Computed values

* MnPt₅ [Cmmm]: DFT (r2SCAN) volume 15.2 Å³/atom
* half-Heusler NiSbTi: DFT (LDA) bulk modulus 152 GPa
* TaMo8Fe [P4/m]: DFT (r2SCAN) density 10.74 g/cm³, energy above competing phases 60 meV/atom, cohesive energy 5.76 eV/atom, states at Fermi level 0.47 per eV per atom
* MnO₄Zn₃ [P4̄3m], temperature: 300: r2SCAN+U (remark: without scattering by spins) lattice thermal conductivity in its best direction at 300 K by the Boltzmann equation in r2SCAN+U 33.72 W/(m K), mean lattice thermal conductivity with one isotope of each element at 300 K by the Boltzmann equation in r2SCAN+U 35.95 W/(m K), lattice thermal conductivity along a at 300 K by the Boltzmann equation in r2SCAN+U 33.72 W/(m K), lattice thermal conductivity along b at 300 K by the Boltzmann equation in r2SCAN+U 33.72 W/(m K), lattice thermal conductivity along c at 300 K by the Boltzmann equation in r2SCAN+U 33.72 W/(m K)
* Al₂GeO₉Ti₂ [R3̄c]: DD-RSH-CAM with spin-orbit coupling calculated band gap 5.99 eV
* BrCl₅Rb₂ (102) surface [Pmn2₁]: r2SCAN+rVV10 surface energy 0.25 J/m2
* aluminium sulfide [Pna2₁]: hybrid DFT (HSE06) calculated band gap 2.76 eV; vs measured: Al2S3 (P61): band gap = 4.1 eV
* BaRe2O8 [P31m]: hybrid DFT (HSE06) calculated least direct gap 5.65 eV